According to PW91, the (010) surface plane of ordered Zr0.5Ti0.5Si (P2_1/m) (3.7 Å thick layer) has a DOS near E_F (about ±0.2 eV) of 0.722 states/eV per atom.

According to LDA, the (001) surface plane of Co2Al5 (C2/m) (5.9 Å thick layer) has a DOS near E_F (about ±0.2 eV) of 0.619 states/eV per atom.

At the LDA level, a free-standing 2D crystal of BeSiCTe (R3m) (layer count 2) shows a DOS near E_F (about ±0.2 eV) of 0.192 states/eV per atom.

At the vdW-DF-cx level, the (100) surface plane of rutile IrO2 (6.7 Å thick layer) shows a DOS near E_F (about ±0.2 eV) of 0.788 states/eV per atom.

At the PW91 level, a (001)-oriented film of Nb3Au2 (approximately 8 Å thick, with Hg on the outermost Au sites) (remark: doubtful) shows a DOS near E_F (about ±0.2 eV) of 1.019 states/eV per atom.

According to PBE, ZnSiAsSb (R3m) has a DOS near E_F (about ±0.2 eV) of 0.050 states/eV per atom.

At the PBE level, a sheet of Sn3H shows a DOS near E_F (about ±0.2 eV) of 0.029 states/eV per atom.

At the PBE level, the (110) surface plane of LaAlGe (I4_1md) (6.0 Å thick layer) shows a DOS near E_F (about ±0.2 eV) of 0.370 states/eV per atom.

According to PBE, VWSi4 (Cmmm) has a DOS near E_F (about ±0.2 eV) of 0.324 states/eV per atom.

At the PBEsol level, the (100) surface plane of tetragonal BaNi2As2 (I4/mmm) (8.2 Å thick layer) shows a DOS near E_F (about ±0.2 eV) of 0.845 states/eV per atom.

According to LDA, the (0001) surface plane of FeCo2 (P-3m1) (6.2 Å thick layer) has a DOS near E_F (about ±0.2 eV) of 1.182 states/eV per atom, a spin polarization near the Fermi level of -70.51 % and a maximum site-projected spin moment of 2.496 μ_B.

According to AM05, the (100) surface of AgAuPdSn (Pmn21) (9.4 Å film) has a DOS near E_F (about ±0.2 eV) of 0.404 states/eV per atom.

According to r2SCAN+rVV10, the (100) surface plane of ZrRuNiSi2 (I-4m2) (7.7 Å thick layer) has a DOS near E_F (about ±0.2 eV) of 0.683 states/eV per atom.

According to revPBE, the (001) surface plane of face-centered cubic Pt (9.9 Å thick layer) has a DOS near E_F (about ±0.2 eV) of 1.784 states/eV per atom.

At the LDA (VWN) level, the (001) surface plane of WMo2 (Fmmm) (6.7 Å thick layer) shows a DOS near E_F (about ±0.2 eV) of 1.001 states/eV per atom.

At the PBEsol level, the (11-20) surface of hcp Ag (P63/mmc) (5.7 Å film) shows a DOS near E_F (about ±0.2 eV) of 0.380 states/eV per atom.

According to PBEsol, the (010) surface plane of W2Mo (Cmmm) (9.5 Å thick layer) (remark: doubtful) has a DOS near E_F (about ±0.2 eV) of 1.009 states/eV per atom.

At the rev-vdW-DF2 level, the (010) surface plane of NbWGe2Si2 (Cm) (9.8 Å thick layer) shows a DOS near E_F (about ±0.2 eV) of 0.506 states/eV per atom.

At the PBEsol level, the (110) surface of β-brass (CuZn) (Pm-3m) (6.2 Å film) shows a DOS near E_F (about ±0.2 eV) of 0.361 states/eV per atom.

At the r²SCAN level, Ga2CO (P3m1) shows a DOS near E_F (about ±0.2 eV) of 0.112 states/eV per atom.

At the PBE level, the (100) surface plane of Fe2ZrSi2 (I4/mmm) (3.8 Å thick layer) (remark: doubtful) shows a DOS near E_F (about ±0.2 eV) of 1.296 states/eV per atom.

According to PBEsol, the (001) surface of Cu2Sb-type MnAlGe (P4/nmm) (11.7 Å film) has a DOS near E_F (about ±0.2 eV) of 0.562 states/eV per atom, a spin polarization near the Fermi level of -9.59 % and a maximum site-projected spin moment of 2.025 μ_B.

At the PBEsol level, the (110) surface plane of MoGeSi (I4mm) (9.2 Å thick layer) shows a DOS near E_F (about ±0.2 eV) of 0.549 states/eV per atom.

At the PBEsol level, the (0001) surface plane of ω-Zr (5.2 Å thick layer) shows a DOS near E_F (about ±0.2 eV) of 1.510 states/eV per atom.

At the PBEsol level, the (100) surface plane of Ag3Al4 (C2/m) (5.7 Å thick layer) shows a DOS near E_F (about ±0.2 eV) of 0.385 states/eV per atom.

At the PBEsol level, the (110) surface plane of ordered Ta0.5Nb0.5Ru (P4/mmm) (4.3 Å thick layer) shows a DOS near E_F (about ±0.2 eV) of 1.124 states/eV per atom.

At the rVV10 level, the (001) surface plane of rock-salt InTe (12.6 Å thick layer) shows a DOS near E_F (about ±0.2 eV) of 0.456 states/eV per atom.

According to r²SCAN, TaN (P63/mmc) has a DOS near E_F (about ±0.2 eV) of 0.243 states/eV per atom and a ⟨v_F⟩ of 4.996 10⁵ m/s.

According to PBEsol, the (010) surface plane of ordered CoSi0.25Ge0.75 (Cm) (5.5 Å thick layer) has a DOS near E_F (about ±0.2 eV) of 0.963 states/eV per atom.

At the RPBE level, the (10-10) surface plane of ordered Zr0.5Ti0.5N (R-3m) (5.3 Å thick layer) shows a DOS near E_F (about ±0.2 eV) of 0.491 states/eV per atom.

According to r²SCAN, the (101) surface plane of Th2Al (I4/mcm) (9.0 Å thick layer) has a DOS near E_F (about ±0.2 eV) of 1.100 states/eV per atom.

At the LDA level, the (110) surface plane of CoNiSi2 (Pmm2) (4.4 Å thick layer) shows a DOS near E_F (about ±0.2 eV) of 0.780 states/eV per atom and a maximum site-projected spin moment of 0.000 μ_B.